Q: What does HISS give for an O vacancy near the interface of SiO2 on Si0.75Ge0.25(110) strained to Si (0.6 Å into the amorphous SiO2 from interface 2, at a site bonded to 2 Si) (remark: one site in one model; one charge is only metastable; not converged with the cell's size; the same calculation in HSE06 missed its lab check)?
A: The ε(+2/+1) − E_VBM, Si0.75Ge0.25 is -0.19 eV and the ε(+2/0) − E_VBM, Si0.75Ge0.25 is -1.48 eV.

Task: estimate the HSE result for an O vacancy with added 2 H near the interface of HfO2/SiO2 on Si0.75Ge0.25(001) strained to Si (interface 1: top Si0.75Ge0.25(001) face/a-SiO2, site 0.1 Å into the SiO2) (remark: one site in one model; one charge is only metastable; the passivant doesn't stay bonded at the defect; its depth differs with its charge; this method missed its lab check).
Answer: ε(+2/0) − E_VBM, Si0.75Ge0.25 -1.18 eV